Computed values

## Ba4Fe2Po2O11 in Cm
r²SCAN results
net magnetic moment: 0.00 μB per atom

## CaLu3Ni2Ge6 in P6/mmm
r²SCAN results
net magnetic moment: 0.00 μB per atom

## La4Co2O9 in P2
r2SCAN+U results
net magnetic moment: 0.00 μB per atom

## CaBiF7 in Imma
HSE06 results
net magnetic moment: 0.00 μB per atom

## NiMnS2 in P-3m1
r²SCAN results
net magnetic moment: 0.75 μB per atom

## Hg2PtI6 in P2_1/c
r2SCAN+rVV10 results
net magnetic moment: 0.00 μB per atom

## Mn3N2 in R-3c
r²SCAN results
net magnetic moment: 0.00 μB per atom

## Ba4S3I2 in C2/m
r2SCAN+rVV10 results
net magnetic moment: 0.00 μB per atom